DFT results

When the germanium (111) surface, fully hydrogen-terminated with one H per top Ge atom, after adsorbing 2.4 HCl per nm² (1.25 nm² cell) is calculated with r²SCAN+rVV10 (remark: a rebuilt layer, which a real surface needn't reach; from a provisional projection), the initial-state average ICOHP of the back bonds to Ge left unbroken, for surface Ge that gains 1 added Cl neighbors is -5.29 eV and the mean ICOHP of the intact Ge–Ge back bonds after modification, for surface Ge bonded to 1 added Cl is -5.35 eV.